CF3COOH precursor or reactant on an unpassivated monoclinic ZrO2(-111) surface (coverage 0.75 per nm², intact) was studied in RPBE-D3//r2SCAN+rVV10 (remark: not checked against measurements; at best metastable, as a reacted form is lower in r2SCAN+rVV10; a bond of the surface opens), where its E_slab+ads − E_slab − E_ads,free equals -1.39 eV.
Within rev-vdW-DF2//r2SCAN+rVV10, NH2 on GaN(0001) carrying F at a 3:4 ratio to the top Ga atoms (coverage 0.95 per nm², intact) (remark: not checked against measurements; the slab has an unscreened polarization field; a bond of the surface opens) is found to have an E_slab+ads − E_slab − E_ads,free of -1.91 eV.
Within rev-vdW-DF2//r2SCAN+rVV10, Hf(NMe2)4/GaP(110), bare surface (coverage 0.80 per nm², intact) (remark: the same calculation in r2SCAN+rVV10 missed its lab check) is found to have an E_slab+ads − E_slab − E_ads,free of -1.94 eV.
Within rev-vdW-DF2, IrCl3 adsorbed on Ir(111) precovered with 4.8 C2H5 per nm² (1.03 nm² cell) (remark: this method missed its lab check on clean surfaces) is found to have a chemisorption or physisorption energy (negative if bound) of -3.68 eV.
Rh(acac)(CO)2 adsorbed on Rh(211) precovered with 1.7 acac per nm² (1.78 nm² cell, acac: acetylacetonate) was studied in r2SCAN+rVV10//rev-vdW-DF2 (remark: the same calculation in rev-vdW-DF2 missed its lab check on clean surfaces; the slab's lower magnetic state isn't used), where its chemisorption or physisorption energy (negative if bound) equals -3.62 eV.
Within HSE06-D3//r2SCAN+rVV10, WCl5 on F-terminated wurtzite ZnO(10-10), 11.9 F per nm² (coverage 0.75 per nm², intact) (remark: not checked against measurements; partly dissociated, with a bond stretched by over 18%; the surface is metastable, as it has a lower form; at best metastable, as a reacted form is lower in r2SCAN+rVV10; a bond of the surface opens) is found to have an E_slab+ads − E_slab − E_ads,free of -2.02 eV.
acetylacetone (enol) adsorbed on AlN(10-10), with one NH2 on each top Al and one H on each top N (coverage 1.08 per nm², intact) was studied in RPBE-D3//r2SCAN+rVV10 (remark: not checked against measurements; at best metastable, as a reacted form is lower in r2SCAN+rVV10), where its E_slab+ads − E_slab − E_ads,free equals -0.52 eV.
SiH(CH3)3 on the (110) surface of molybdenum precovered with 10.7 fluorine atoms per nm² (1.12 nm² cell) was studied in optB88-vdW//rev-vdW-DF2 (remark: the same calculation in rev-vdW-DF2 missed its lab check on clean surfaces; the layer rearranges into a higher form than its reference, and a lower one may exist; the layer has a lower arrangement that the search missed), where its chemisorption or physisorption energy (negative if bound) equals -1.25 eV.
Within r2SCAN+rVV10//rev-vdW-DF2, surface-bound SiBr3CH3 on (210)-oriented HfSi (silicon termination, axial lengths b < c < a) (remark: the same calculation in rev-vdW-DF2 missed its lab check) is found to have a chemisorption or physisorption energy (negative if bound) of -0.92 eV and a formation energy with CH4(g), SiH4(g), HBr(g) and H2(g) as reference species of -3.27 eV.
SiMe3(NHSiMe3) adsorbed on hydroxylated monoclinic HfO2(-111), with 2.3 terminal OH, 2.3 bridging OH and 2.3 H2O per nm² (coverage 0.76 per nm², intact) was studied in rev-vdW-DF2//r2SCAN+rVV10 (remark: not checked against measurements), where its E_slab+ads − E_slab − E_ads,free equals -0.82 eV.
Within optB88-vdW//rev-vdW-DF2, the Cl adatom on I-precovered, Si-terminated NiSi2(111) (6.1 I/nm²) (1.15 nm² cell) (remark: the same calculation in rev-vdW-DF2 missed its lab check on clean surfaces) is found to have a chemisorption or physisorption energy (negative if bound) of -3.26 eV and an E_ads − E_ads(clean surface), positive if weaker of 0.31 eV.
Within rev-vdW-DF2, CoCp2 adsorbed on Co/Si-terminated CoSi(100) precovered with 14.1 Si per nm² (1.56 nm² cell) (remark: this method missed its lab check on clean surfaces) is found to have a chemisorption or physisorption energy (negative if bound) of -1.23 eV and an E_ads − E_ads(clean surface), positive if weaker of 0.17 eV.